- shorted PbTiO₃ FeCAP (P4mm phase, (001) orientation) with RuO₂-terminated SrRuO₃(001) on both sides, film: 17 cation layers, termination: PbO, biaxial strain: -1%, electrodes: SrRuO₃ (cubic perovskite) strained to the film, model: abrupt single-domain: TASK on r2SCAN+rVV10 geometries (remark: the same calculation in r2SCAN+rVV10 missed its lab check; sensitive to spin; carriers spilled into the film in r2SCAN+rVV10, so barriers and fields reflect a pinned band edge, not the interface; includes any change in the interface's bonding) change in the electron barrier on polarization switching (pointing away from the electrode minus toward it) 1.75 eV
- polar Pca2_1 Hf₀.₅Zr₀.₅O₂(111) slab between the (0001) faces of two ruthenium electrodes shorted together, 6 cation planes thick, ordered alloy, at +1% biaxial strain, hcp Ru strained to fit the film, abrupt single-domain model, polarization counted from cubic fluorite: PBEsol with a finer k-mesh on r2SCAN+rVV10 geometries (remark: the same calculation in r2SCAN+rVV10 missed its lab check; includes any change in the interface's bonding) change in the electron barrier on polarization switching (pointing away from the electrode minus toward it) -0.18 eV
- polar tetragonal (P4mm) PbTiO₃(001) slab between the (001) faces of two short-circuited palladium electrodes, 16 cation planes thick, ending in TiO2 below and PbO above, fcc Pd strained to fit the film, abrupt single-domain model, at the bottom electrode: TASK on r2SCAN+rVV10 geometries (remark: the same calculation in r2SCAN+rVV10 missed its lab check; carriers spilled into the film in r2SCAN+rVV10, so barriers and fields reflect a pinned band edge, not the interface; includes any change in the interface's bonding) change in the electron barrier on polarization switching (pointing away from the electrode minus toward it) 1.34 eV
- (0001)-oriented wurtzite Al₀.₆₇Sc₀.₃₃N between shorted (111)-oriented aluminum electrodes, 8 cation planes thick, ordered alloy with zigzag chains of the rarer cation, fcc Al strained to fit the film, abrupt single-domain model, with 1/3 H added for each outermost cation at its top interface, at the bottom electrode: PBEsol on r2SCAN+rVV10 geometries (remark: the same calculation in r2SCAN+rVV10 missed its lab check; an electrode reconstructed; includes any change in the interface's bonding) change in the electron barrier on polarization switching (pointing away from the electrode minus toward it) -0.30 eV
- polar Pca2_1 Hf₀.₅Zr₀.₅O₂(001) slab between the (110) faces of two tungsten electrodes shorted together, 8 cation planes thick, ordered alloy, bcc W strained to fit the film, abrupt single-domain model, polarization counted from cubic fluorite, with Y in place of all the outermost cations and 1/2 O removed for each outermost cation at its top interface, at the top electrode: LDA on r2SCAN+rVV10 geometries (remark: the same calculation in r2SCAN+rVV10 missed its lab check; includes any change in the interface's bonding) change in the electron barrier on polarization switching (pointing away from the electrode minus toward it) 1.44 eV
- wurtzite AlN(0001) capacitor with shorted RhAl(110) electrodes, single-domain film of 8 cation layers, abrupt interfaces, CsCl-type RhAl coherently strained to the film: RPBE on r2SCAN+rVV10 geometries (remark: the same calculation in r2SCAN+rVV10 missed its lab check; the electrode is strained by up to 6.4%; sensitive to the k-mesh; includes any change in the interface's bonding) change in the electron barrier on polarization switching (pointing away from the electrode minus toward it) 0.15 eV
- shorted capacitor of polar (Pca21) Hf0.5Zr0.5O2 (001) on Ti-ended TiN(111) and under W(110), 8 cation planes thick, ordered alloy, rock-salt TiN and bcc W strained to fit the film, abrupt single-domain model, polarization counted from cubic fluorite, at the top electrode: LDA on r2SCAN+rVV10 geometries (remark: the same calculation in r2SCAN+rVV10 missed its lab check; includes any change in the interface's bonding) change in the electron barrier on polarization switching (pointing away from the electrode minus toward it) -0.48 eV
- polar orthorhombic Hf₀.₅Zr₀.₅O₂(111) thin film (space group Pca2_1) with silver (111) top and bottom electrodes shorted together, 6-cation-layer film, cation-ordered, fcc Ag electrodes strained to the film's lattice, monodomain, sharp interfaces, polarization referenced to the cubic fluorite phase: TASK on r2SCAN+rVV10 geometries (remark: the same calculation in r2SCAN+rVV10 missed its lab check; the electrode is strained by up to 6.6%; an electrode reconstructed; includes any change in the interface's bonding) change in the electron barrier on polarization switching (pointing away from the electrode minus toward it) 0.77 eV
- Hf(0001)/w-GaN(0001)/Hf(0001) junction in short circuit, 8 cation planes thick, hcp Hf strained to fit the film, single domain: PBEsol with a finer k-mesh on r2SCAN+rVV10 geometries (remark: the same calculation in r2SCAN+rVV10 missed its lab check; an interface reacted; a band edge may be pinned at the Fermi level; includes any change in the interface's bonding) change in the electron barrier on polarization switching (pointing away from the electrode minus toward it) -1.12 eV
- a shorted capacitor of polar (Pca21) ZrO2 (111) between Cu(111) electrodes, 6 cation planes thick, fcc Cu strained to fit the film, abrupt single-domain model, polarization counted from cubic fluorite: r2SCAN+rVV10 (remark: this method missed its lab check; the electrode is strained by up to 5.3%; includes any change in the interface's bonding) change in the electron barrier on polarization switching (pointing away from the electrode minus toward it) 0.14 eV, change in the electron barrier on polarization switching (pointing away from the electrode minus toward it, scaled to a thick film) 0.15 eV, effective screening length 0.021 Å
- shorted PbTiO₃ FeCAP (P4mm phase, (001) orientation) with SrO-terminated SrNbO₃(001) on both sides, 17 cation-containing layers, TiO₂ facing the electrodes, cubic SrNbO₃ perovskite strained into registry with the film, atomically abrupt, monodomain: TASK on r2SCAN+rVV10 geometries (remark: the same calculation in r2SCAN+rVV10 missed its lab check; sensitive to the k-mesh; carriers spilled into the film in r2SCAN+rVV10, so barriers and fields reflect a pinned band edge, not the interface; includes any change in the interface's bonding) change in the electron barrier on polarization switching (pointing away from the electrode minus toward it) 0.49 eV
- short-circuited MoN(0001)/Pca2_1-ZrO₂(001)/MoN(0001) heterostructure with each electrode terminated by its Mo plane, 8 cation layers thick, NiAs-type MoN strained to match the film, abrupt interfaces, single domain, polarization referenced to cubic fluorite: LDA on r2SCAN+rVV10 geometries (remark: the same calculation in r2SCAN+rVV10 missed its lab check; the electrode is strained by up to 7.6%; includes any change in the interface's bonding) change in the electron barrier on polarization switching (pointing away from the electrode minus toward it) -0.66 eV